First-principles data

Q: What does r²SCAN give for a 2D sheet of SnReS4?
A: The average distance from each atom to its closest neighbor is 2.431 Å, the vertical distance between the top and bottom atoms is 3.126 Å, the unit cell dimension a is 3.304 Å, the lattice parameter b is 6.202 Å and the avg. NN distance at the Sn site (6 neighbors) is 2.614 Å.

Q: What does GGA-PBE give for Nb4AsP3 (Cm)?
A: The average volume per atom is 16.5 Å³ per atom.